Crystal; Symmetry; Case; Functional; Remark; Result
TiAlSiN(101̄0) slab; P6₃mc; 7.4 Å thick film; SOGGA; doubtful: a label or description may not fit the structure that was computed; work function 3.77 eV
Al₃Mo₅(001) slab; I4/mcm; 6.6 Å thick film; GGA-PBEsol; -; surface energy 2.48 J/m2